compound; system; functional; remark; result
clean W(110) surface; full inhibitor layer of benzenethiol (bound by PhSH → C6H5S* + ½ H2), 2.0 molecules per nm² in a 1.48 nm² surface cell; optB88-vdW//r2SCAN+rVV10; r2SCAN+rVV10 missed its lab check on layers' densities and losses; average reaction energy per molecule -3.98 eV
OH-terminated amorphous HfO2 (6.7 OH nm⁻²); "reaction [C5HF6O2]* + HfCl4 → Cl* + [C5HF6O2]HfCl3* at a full inhibitor layer of hexafluoroacetylacetone (enol) (bound by Hhfac + OH* → C5HO2F6* + H2O; 2.5 per nm²), less one molecule per cell,, cell footprint 1.19 nm², gas pressure set to 10 Pa"; transition-state theory on rev-vdW-DF2//r2SCAN+rVV10; "not checked against measurements; a lower path may exist; from a constrained structure, not a true saddle; in the adsorbed product the ligand only bridges to the surface; one patch of a glass that a learned potential made; the product can fall back, so it assumes a further step that takes 1 s; the reference layer relaxed to a lower form; the top may be a constrained point on the way into the layer; the top of the way in, as none of the reaction's own was located; with estimated vibrations"; "log10 of the net rate per site in s⁻¹ at 150 °C, ignoring competing reactions -3.7; log10 of the net rate per site in s⁻¹ at 250 °C, ignoring competing reactions -5.5; log10 of the net rate per site in s⁻¹ at 350 °C, ignoring competing reactions -6.8"
methylated amorphous SiO2 with 2.8 Si-CH3/nm² and 1.4 OH/nm² (model of SiOCH); reaction O-H* + SiH(NMe2)3 → O-SiH(NMe2)2* + HNMe2 (SiH(NMe2)3 = tris(dimethylamino)silane), 1.45 nm² surface unit cell; ωB97M-V//r2SCAN+rVV10; "not checked against measurements; one patch of a glass that a learned potential made; the slab may have a lower form"; "ΔE, separated reactants → adsorbed products -1.45 eV; E_des of the gaseous product 0.39 eV"
TiN (100), bare; "reaction Mo(CO)6 → Mo(CO)5* + CO* at a full inhibitor layer of 1,3-dimethylimidazol-2-ylidene (bound by IMe → C5H7N2* + ½ H2; 3.4 per nm²), less one molecule per cell,, cell footprint 1.78 nm², gas pressure set to 10 Pa"; transition-state theory on r2SCAN+rVV10; "not checked against measurements; from a constrained structure, not a true saddle; with estimated vibrations"; "activation energy of the reaction from the adsorbed state, from the local Arrhenius slope at 250 °C 0.73 eV; log10 of the pre-exponential factor for the reaction from the adsorbed state in s⁻¹ at 250 °C 13.1; log10 of the rate constant from the adsorbed state in s⁻¹ at 250 °C 6.0; log10 of the back-reaction rate constant in s⁻¹ at 250 °C 8.0; log10 of the gross forward rate per site in s⁻¹ at 250 °C, not corrected for the reverse reaction 1.7"
amorphous Al2O3 with 7.2 OH per nm²; "reaction [C6H6N]* + ZnEt2 → Et* + [C6H6N]ZnEt (ZnEt2 = diethylzinc) at a full inhibitor layer of aniline (bound by aniline + OH* → C6H6N* + H2O; 4.5 per nm²), 1.11 nm² cell, gas at 10 Pa"; transition-state theory on ωB97M-V//r2SCAN+rVV10; "not checked against measurements; a higher saddle may lie on the way; one patch of a glass that a learned potential made; the slab has a lower form; with estimated vibrations"; log10 of the rate constant from the adsorbed state in s⁻¹ at 250 °C -10.5
clean Ru(0001) surface; "reaction Ru(tmm)(CO)3 → Ru(tmm)(CO)2* + CO* (Ru(tmm)(CO)3 = tricarbonyl(trimethylenemethane)ruthenium) at a full inhibitor layer of phenylphosphonic acid (bound by PhPO3H2 → PC6H6O3* + ½ H2; 1.9 per nm²), less one molecule per cell,, cell footprint 1.57 nm², gas pressure set to 10 Pa"; transition-state theory on rev-vdW-DF2//r2SCAN+rVV10; "not checked against measurements; from a constrained structure, not a true saddle; no saddle was found; the product can fall back, so it assumes a further step that takes 1 s; with estimated vibrations"; "log10 of the net rate per site in s⁻¹ at 150 °C, ignoring competing reactions 0.6; log10 of the net rate per site in s⁻¹ at 250 °C, ignoring competing reactions 0.5; log10 of the net rate per site in s⁻¹ at 350 °C, ignoring competing reactions 0.4"
clean Cu(111) surface; "reaction Ta(NtBu)(NMe2)3 → Ta(NtBu)(NMe2)2* + NMe2* (Ta(NtBu)(NMe2)3 = (tert-butylimido)tris(dimethylamido)tantalum) at a full inhibitor layer of aniline (bound by aniline → C6H6N* + ½ H2; 5.4 per nm²), less one molecule per cell,, cell footprint 1.48 nm², gas pressure set to 10 Pa"; transition-state theory on optB88-vdW//r2SCAN+rVV10; "not checked against measurements; a surface atom is drawn up, over an unknown barrier; from a constrained structure, not a true saddle; the final products' energy is unknown; the inhibitors move aside, over an unknown barrier; with estimated vibrations"; "log10 of the net rate per site in s⁻¹ at 150 °C, ignoring competing reactions -29.7; log10 of the net rate per site in s⁻¹ at 250 °C, ignoring competing reactions -25.1; log10 of the net rate per site in s⁻¹ at 350 °C, ignoring competing reactions -21.9"